1. Ti3CN (space group C2/m, no. 12): DFT (r2SCAN) net magnetic moment μ 0.00 μB/atom
2. CsCuSe4 (space group P2_12_12_1, no. 19): DFT (r2SCAN) net magnetic moment μ 0.00 μB/atom
3. Re3P (space group Cmcm, no. 63): DFT-PBE net magnetic moment μ 0.00 μB/atom
4. Eu2SiO4 (europium(II) orthosilicate) (space group P2_1/m, no. 11): r2SCAN+rVV10 net magnetic moment μ 2.00 μB/atom [experimental value: Eu2SiO4 (orthorhombic, Pnma): saturation moment per atom = 1.86 μB (single crystal, 0 K)]
5. RbNaS (space group P4/nmm, no. 129): DFT-PBE net magnetic moment μ 0.00 μB/atom
6. GeICl (space group P3m1, no. 156): rev-vdW-DF2 net magnetic moment μ 0.00 μB/atom
7. K4Na2O3 (space group C2/m): hybrid DFT (HSE06) net magnetic moment μ 0.00 μB/atom
8. Hf4ZrSn2Sb2 (space group Cmcm): r2SCAN+rVV10 net magnetic moment μ 0.00 μB/atom
9. tetragonal Pr2MoO6 (space group I4_1/acd, no. 142): DFT (r2SCAN) (remark: 4f moments left out) net magnetic moment μ 0.00 μB/atom
10. PbMgBr4 (space group P2/c, no. 13): r2SCAN+rVV10 net magnetic moment μ 0.00 μB/atom
11. KNaPbCl6 (space group P-31c, no. 163): r2SCAN+rVV10 net magnetic moment μ 0.00 μB/atom
12. tetragonal CsPb2Cl5 (space group I4/mcm, no. 140): DFT-PBE net magnetic moment μ 0.00 μB/atom
13. KBaYCl6 (space group P-31c, no. 163): DFT-PBE net magnetic moment μ 0.00 μB/atom
14. Cs2Mn3Ag14 (space group R-3m, no. 166): DFT (r2SCAN) net magnetic moment μ 0.69 μB/atom
15. PdCrCl6 (space group C2, no. 5): r2SCAN+U (remark: the magnetic order is undecided) net magnetic moment μ 0.25 μB/atom
16. ScCo6Ge6 (space group P6/mmm, no. 191): DFT-PBE net magnetic moment μ 0.00 μB/atom